Simulation summary

At the r2SCAN+rVV10//rev-vdW-DF2 level, the cleavage of adsorbed C₂H₂ into 2 surface-bound CH fragments on the Si-terminated (210) facet of TiSi (unit cell with b < c < a) (remark: the same calculation in rev-vdW-DF2 missed its lab check) shows an activation energy from the adsorbed reactant of 1.39 eV and an apparent activation energy relative to the gas-phase reactant of -1.34 eV. At the RPBE//rev-vdW-DF2 level, the loss of one H atom from adsorbed CH₂CH₂OH to the Ru(0001) surface, leaving CHCH₂OH* and H* shows an activation energy from the adsorbed reactant of 0.38 eV.